DFT results

- monoclinic ZrO2 [P21/c], Ti on Zr's site next to interstitial O, charge +1, spin 1/2, about C1 symmetry, nucleus: Zr with 8 O at 2.10 to 2.37 Å, 2.2 Å from the atom with the most spin: HSE06 (remark: the isotropic part is numerically unsure by about 3 MHz; the isotropic part lacks core polarization) principal ⁹¹Zr hyperfine value (smallest in size) 8.92 MHz, principal ⁹¹Zr hyperfine value (middle in size) 9.54 MHz, principal ⁹¹Zr hyperfine value (largest in size) 9.85 MHz
- hafnium zirconate [Pc, No. 7], (Al$_{Hf}$ + Ta$_{Hf}$) complex, polar orthorhombic phase, Hf and Zr in alternate (001) planes, charge +1, spin 1/2, about C1 symmetry, nucleus: Zr with 7 O at 2.01 to 2.37 Å, 2.37 Å from the atom with the most spin: HSE06 (remark: the isotropic part is numerically unsure by about 3 MHz; the isotropic part lacks core polarization) principal ⁹¹Zr hyperfine value (smallest in size) 2.93 MHz, principal ⁹¹Zr hyperfine value (middle in size) 4.14 MHz, principal ⁹¹Zr hyperfine value (largest in size) 4.52 MHz
- monoclinic hafnium(IV) oxide [P2$_{1}$/c, No. 14], (Nb$_{Hf}$ + Zr$_{Hf}$) complex, charge 0, spin 1/2, about C1 symmetry, nucleus: Zr with 7 O at 2.04 to 2.27 Å, part of the defect, 3.92 Å from the atom with the most spin: HSE06 (remark: hardly checked against measurements for such a metal; the isotropic part is numerically unsure by about 3 MHz; the isotropic part lacks core polarization) principal ⁹¹Zr hyperfine value (smallest in size) -0.18 MHz, principal ⁹¹Zr hyperfine value (middle in size) -0.89 MHz, principal ⁹¹Zr hyperfine value (largest in size) -2.14 MHz
- wurtzite aluminium nitride, (Zr$_{Al}$ + N$_{i}$) complex, charge +1, spin 1/2, about C1 symmetry, nucleus: Zr with 6 N at 2.03 to 2.66 Å, part of the defect, 2.06 Å from the atom with the most spin: HSE06 (remark: the isotropic part is numerically unsure by about 3 MHz; the isotropic part lacks core polarization) principal ⁹¹Zr hyperfine value (smallest in size) 4.43 MHz, principal ⁹¹Zr hyperfine value (middle in size) 11.1 MHz, principal ⁹¹Zr hyperfine value (largest in size) 12.2 MHz